compound & symmetry & system & functional & remark & result \\
\hline
Al$_{2}$B$_{3}$N$_{4}$P & Cm & Vac$_{N}^{0}$ (next to 2 B), 30-atom supercell & GGA-PBE & doubtful & calculated largest E$_{g}$ near the Fermi energy 0.459 eV \\
V$_{2}$ScCs$_{3}$O$_{8}$ & P-3m1 & Va$_{Cs}^{0}$ (12-fold site), 28-atom supercell & AM05 & - & calculated largest E$_{g}$ near the Fermi energy 3.074 eV; calculated highest occupied to lowest unoccupied eigenvalue gap 0.000 eV \\